First-principles data

[PET-OMat-S (machine-learned potential)] Ni4Co3Ge4 (P3m1, no. 156), (11-20) in-plane biaxial strain of -0.5%: strain energy Es = 0.448 meV/atom, avg. in-plane stress (+ = tension) = -1.160 GPa
[rSCAN] ordered InTe0.5Se0.5 (R3m, no. 160): direction-averaged hole mass mh (harmonic mean) = 0.186 m_e